According to DFT-PBEsol, rhombohedral BaSrTe₂ [R3̄m, rhombohedral] (uniaxial [112̄0] strain of +3%, laterally clamped) (remark: without LO-TO splitting) has a highest zone-center phonon frequency of 129 cm-1.

According to DFT-r2SCAN, Cr2Ga [I4/mmm] (remark: without LO-TO splitting) has a highest zone-center phonon frequency of 378 cm-1.

According to DFT-r2SCAN, Cu5Ge [Cmmm] (on the lattice of Cu5Si) (remark: without LO-TO splitting) has a highest zone-center phonon frequency of 256 cm-1.

According to DFT-HSE06, hexagonal ReNi₅ [P6̄2m, hexagonal] (remark: without LO-TO splitting) has a highest zone-center phonon frequency of 285 cm-1.

According to DFT (LDA), trigonal MoCl₆ [P3̄1m, trigonal] (pressure: 1.5 GPa) (remark: without LO-TO splitting) has a highest zone-center phonon frequency of 408 cm-1.

According to DFT-r2SCAN, cubic VMnFeSn [F4̄3m, cubic] (remark: doubtful: a missing or small moment may come from starting with too little spin, or none; without LO-TO splitting) has a highest zone-center phonon frequency of 297 cm-1.

According to SevenNet-0+D3(BJ) (machine-learned potential), rhombohedral GaAsO₃ [R3m, rhombohedral] (remark: without LO-TO splitting) has a highest zone-center phonon frequency of 743 cm-1.

According to SevenNet-0 (machine-learned potential), tetragonal GaMoO₄F [P4/nmm, tetragonal] (pressure: 4 GPa) (remark: without LO-TO splitting) has a highest zone-center phonon frequency of 960 cm-1.

According to Stillinger-Weber (force field), HgZnSeTe [Cc] (remark: without LO-TO splitting) has a highest zone-center phonon frequency of 307 cm-1.

According to DFT-HSE06, tetragonal HfZr₃Zn₂ [P4mm, tetragonal] (in the HfZr₃Cu₂ lattice) (remark: without LO-TO splitting) has a highest zone-center phonon frequency of 219 cm-1.

At the DFT-PBEsol level, triclinic Li₂Sr₂BrCl₅ [P1, triclinic] (in the Li₂Ca₂BrCl₅ lattice) (remark: without LO-TO splitting) shows a highest zone-center phonon frequency of 331 cm-1.

According to PET-OMat-S (machine-learned potential), hexagonal Y₂Ni₂GeSi [P6̄m2, hexagonal] (remark: without LO-TO splitting) has a highest zone-center phonon frequency of 309 cm-1.

According to DFT-PBEsol, orthorhombic SnGeSi₂O₈ [Cmm2, orthorhombic] (remark: without LO-TO splitting) has a highest zone-center phonon frequency of 864 cm-1.

According to DFT-PBEsol, hexagonal CdZnSSe [P6̄m2, hexagonal] (remark: without LO-TO splitting) has a highest zone-center phonon frequency of 250 cm-1.

At the MACE-MPA-0 (machine-learned potential) level, rocksalt TiC (remark: without LO-TO splitting) shows a highest zone-center phonon frequency of 461 cm-1.

At the DFT-PBEsol level, cubic Cs₂LiTlCl₆ [Fm3̄m, cubic] (remark: without LO-TO splitting) shows a highest zone-center phonon frequency of 264 cm-1.